Simulation summary

* orthorhombic SiS<sub>2</sub>: HSE06+D3 computed band gap 4.06 eV
* CdB<sub>2</sub>O<sub>4</sub> in No. 66: DFT (r2SCAN) computed band gap 3.75 eV
* B4N2AsP in Pm: HSE12s (remark: doubtful) computed band gap 0.47 eV
* MgRuGe2O6 in C2/m: HSE03 (remark: doubtful) computed band gap 1.01 eV
* LiTlCl2 in Cmcm, +3% biaxial strain in the (010) plane: sX-LDA computed band gap 3.92 eV
* magnesium zinc cadmium selenide (Mg<sub>2</sub>ZnCdSe<sub>4</sub>) in No. 8: HISS computed band gap 3.04 eV
* La2Pd2GeAs in P-6m2: BEEF-vdW computed band gap 0.00 eV
* lithium hafnium iodide (Li<sub>2</sub>HfI<sub>6</sub>) in No. 148: HSE06+D3 computed band gap 3.09 eV
* AlBP<sub>2</sub> in No. 156, ε = +1.5% along [1-100], all other strain components zero: PBE0-1/3 computed band gap 2.35 eV
* Ca<sub>4</sub>Cl<sub>5</sub>F<sub>3</sub> in No. 6: HISS computed band gap 7.21 eV
* Ge3SSeTe in Cm: WC computed band gap 0.34 eV
* Al<sub>3</sub>PSb<sub>2</sub> in No. 119, -4.5% equibiaxial strain in (001), other strain components zero: DFT-PBEsol computed band gap 0.60 eV
* Ti-Nb-Mo compound TiNb<sub>2</sub>Mo<sub>3</sub> in No. 38: hybrid DFT (HSE06) computed band gap 0.00 eV
* titanium ruthenium telluride (TiRuTe) in No. 216, in the ZrRuTe lattice: hybrid DFT (HSE06) computed band gap 1.27 eV
* ZrGeO<sub>4</sub> in No. 141, biaxial ε<sub>∥</sub> = +1%, (001) plane: DD-r2SCANH computed band gap 7.37 eV
* ZnS in P63mc: OFR2 computed band gap 2.22 eV [measured: ZnS (β (cubic)): band gap 3.6 eV (direct)]